First-principles data

With G0W0@ωB97X-D3(BJ)//ωB97X-D3(BJ), we obtain for gaseous Cd(OH)2 (name: dihydroxocadmium) (remark: not checked against measurements) a binding energy of occupied level 2 counted down from the HOMO, degenerate levels counted once of 11.3 eV, a binding energy of occupied level 3 counted down from the HOMO, degenerate levels counted once of 11.7 eV, a binding energy of occupied level 4 counted down from the HOMO, degenerate levels counted once of 14.7 eV, a binding energy of occupied level 5 counted down from the HOMO, degenerate levels counted once of 15.2 eV, a binding energy of occupied level 6 counted down from the HOMO, degenerate levels counted once of 18.7 eV and a binding energy of occupied level 7 counted down from the HOMO, degenerate levels counted once of 19.1 eV.

With r²SCAN + one-dimensional multiphonon theory with HSE06 coupling, we obtain for the point defect Mg$_\text{Ti}$ in anatase (titanium dioxide) (net spin 1 μB at charge -1 and 0 μB at charge -2) (remark: one charge is never the lowest (negative U); other routes probably dominate; such values missed their lab check badly, and real capture can be far faster) an electron capture cross-section σ$_n$ at room temperature via direct multiphonon emission, defect charge q = -1 before capture of 3.1e-21 cm².

With hybrid DFT (HSE06), we obtain for H_i point defect near the interface of a-Al$_2$O$_3$ on a-Si$_3$N$_4$ (4.6 Å into the amorphous Al2O3 from interface 1, bonded to 1 O at charge +1, bonded to 1 Al at charge -1, Fermi level at the VBM of amorphous Si3N4, against H2 molecules) (remark: one site in one model; the H stays a proton, with its electrons on the stack's own atoms; not checked against measurements) a ΔE$_f$, charge state 0 of 1.78 eV.

Calculations on the transition state for the gas-phase protolysis reaction AlH(CH$_3$)$_2$ + PH$_3$ → AlH(CH$_3$)(PH$_2$) + CH$_4$ (singlet path) with ωB97X-D3(BJ) yield a d(Al–C) of the breaking bond of 2.10 Å, an Al-C Mayer bond order (breaking bond) of 0.67, a d(H–P) of the breaking bond of 1.77 Å, a H-P Mayer bond order (breaking bond) of 0.45, an incipient Al–P bond distance of 2.49 Å and a BO_Mayer(Al–P) of the forming bond of 0.54.

With transition-state theory on RPBE with PBEsol's prefactor, we obtain for one adsorbed Zr atom at a B-type step (triangular, {111}-like step face) on Zr(0001) (remark: the same calculation in r2SCAN+rVV10 missed its lab check on barriers; the program warned about an electronic state; the slab's magnetism may be an artefact; the prefactor is assumed, and may be tenfold off) an exchange rate per path for step descent at 25 °C of 9.4e+08 s⁻¹, an exchange rate per path for step descent at 100 °C of 4e+09 s⁻¹, an exchange rate per path for step descent at 250 °C of 2.1e+10 s⁻¹ and an exchange rate per path for step descent at 400 °C of 5.2e+10 s⁻¹.

Calculations on the gas-phase dissociative electron attachment e⁻ + MnCp(CO)2(OH2) → Mn(CO)2(OH2)⁻ (as loosely held pieces) + Cp with ωB97M-V//ωB97X-D3(BJ) (remark: not checked against measurements; the double hybrid and the other functionals disagree; a ground state's spin is unsure; spin-contaminated) yield a thermochemical onset at 0 K of 3.17 eV.

Calculations on an added O atom (bonded to 1 O at 1.49 Å and 2 Al at 1.87 to 1.98 Å; 2.3 Å into the amorphous Al2O3 from the interface) at interstitial O (charge 0; 2.3 Å into the amorphous Al2O3 from the interface) in a stack of amorphous Al2O3 on amorphous InGaZnO4 with HSE06 ΔSCF (remark: atoms' shifts narrowly missed their lab check; one small model of the interface; includes a wider rearrangement of the stack; atoms move off their sites) yield an O 1s chemical shift from the average binding energy in the bulk-like region of the amorphous Al$_2$O$_3$ in the absence of the defect of 2.63 eV.

Calculations on the symmetric tilt grain boundary in hcp Re with tilt axis [1$\bar{1}$00] and grain boundary plane (11$\bar{2}$7) with PBEsol + Landauer transport (remark: the same calculation in r2SCAN missed its lab check; may depend on the cell's size) yield a resistance–area product (RA) of 0.984 fΩ m², a mean electron reflection probability of 58.8 % and an area-normalized Landauer conductance of 0.5977 ×10¹⁵ S/m².

With harmonic transition-state theory on RPBE//rev-vdW-DF2, we obtain for the elementary step Si$_3$H$_8$* → SiH$_3$SiHSiH$_3$* + H* on the Cl-precovered (8.9 per nm²) Si-terminated IrSi(011) surface, axes b < a < c (1.57 nm² cell) (remark: the layer rearranges into a higher form than its reference, and a lower one may exist) a log10 of the reverse rate constant in s⁻¹ at 300 °C, per site at unit coverages of 3.5.

With DFT (r2SCAN), we obtain for an O atom (neighbours Ga at 1.95 Å (which has 4 O), In at 2.23 Å (6 O), In at 2.24 Å (5 O), In at 2.35 Å (6 O); 2.42 Å from the defect) at an O vacancy (charge 0; the missing O was bonded to 2 In and 1 Ga; nearest metals In at 1.9 Å, In at 2.1 Å, Ga at 2.2 Å, In at 3.6 Å and In at 3.6 Å) in non-crystalline In-Ga oxide of metal composition In:Ga = 2:1 (remark: such values missed their lab check; a learned potential made the glass; it may ionize in a larger cell) a ¹⁷O NMR quadrupolar coupling parameter C_Q of -2.39 MHz and an asymmetry parameter η of the electric field gradient tensor of 0.84.

Calculations on the band of the bend of CH bonded to two C and Ru (mixed with the C-C stretch of CH bonded to two C and Ru; the 3rd highest in wavenumber of 4 such; 3 modes per cell) at the reacting site after the step O-H* + Ru(EtCp)(dmpd) → O-Ru(EtCp)* + Hdmpd (dmpd = 2,4-dimethylpentadienyl) on hydroxyl-terminated monoclinic HfO$_2$($\bar{1}$11) with 2.3 terminal and 2.3 bridged OH per nm² (1.3 nm² cell) with DFT-PBEsol (remark: not checked against measurements; the product may have lower forms) yield an out-of-plane IR intensity per cell of 2.7 km/mol.

Calculations on the N$_\text{O}$-Cu$_\text{i}$ associate in α-alumina (charge -1, spin 1/2, about C1 symmetry, nucleus: Al with 5 O at 1.79 to 2.08 Å and 1 Cu at 2.12 Å, with the most spin) with DD-PBE0 on HSE06 geometries (remark: this charge is never the stable one; the isotropic part lacks core polarization) yield an a$_{iso}$(²⁷Al) of 1180 MHz and a ²⁷Al anisotropic hyperfine constant b (A∥ = a + 2b) of 32.4 MHz.

With r²SCAN ΔSCF on r²SCAN+rVV10 geometries, we obtain for a C atom (in C3H9O4Si; bonded to 3 H and Si) of the adsorbed product of the step O-SiHMe(OEt)* + O3 → O-SiMe(OEt)(OOOH)* (earlier: SiHMe(OEt)2 binds at O-H and loses OEt as EtOH) on α-cristobalite SiO2(101) with 4.9 single silanols per nm² (coverage 0.61 per nm²) (remark: not checked against measurements; the product may have lower forms) a core-level C 1s binding-energy shift (relative to C bonded to 3 H and Si in gaseous SiHMe(OEt)2) of 0.39 eV, an initial-state part of the C 1s shift (relative to C bonded to 3 H and Si in gaseous SiHMe(OEt)2) of 0.90 eV and a final-state (screening) part of the C 1s shift (relative to C bonded to 3 H and Si in gaseous SiHMe(OEt)2) of -0.51 eV.

Calculations on diffusion of Ti along the Σ11 (113)[1$\bar{1}$0] symmetric tilt GB in fcc Al with DFT (r2SCAN) (remark: this method missed its lab check; may depend on the cell's width) yield a titanium interstitial or interstitialcy migration barrier in the [1$\bar{1}$0] direction of 0.69 eV and a titanium interstitial or interstitialcy migration barrier in the [33$\bar{2}$] direction of 1.51 eV.

With r²SCAN+rVV10, we obtain for SrZrO$_3$ (perovskite, 8 f.u. cell, 1 C in place of Zr) (stress-free, space group P1) (remark: not checked against measurements) an effective number of nearest neighbors around Zr of 5.6, a maximum zirconium offset with respect to its site in the ideal structure of 0.15 Å, a mean C–X distance (X = bonded atom) of 1.293 Å, a shortest bond distance involving carbon of 1.288 Å, an effective number of nearest neighbors around C of 3 and a maximum carbon offset with respect to its site in the ideal structure of 1.18 Å.

Calculations on Al(C5H5)Cl2* → Al(C5H5)Cl* + Cl* over Al/Ir-terminated IrAl(110) with harmonic transition-state theory on rev-vdW-DF2 (remark: this method missed its lab check on barriers; an adsorbate's ring lies on the surface, and has nearly left its metal; the saddle has no imaginary mode on a rigid slab) yield a decadic logarithm of the forward rate coefficient in s⁻¹ at 200 °C of 8.8, a decadic logarithm of the forward rate coefficient in s⁻¹ at 300 °C of 9.4, a decadic logarithm of the forward rate coefficient in s⁻¹ at 400 °C of 9.8 and a log10 of the reverse rate constant in s⁻¹ at 300 °C, per site at unit coverages of 9.0.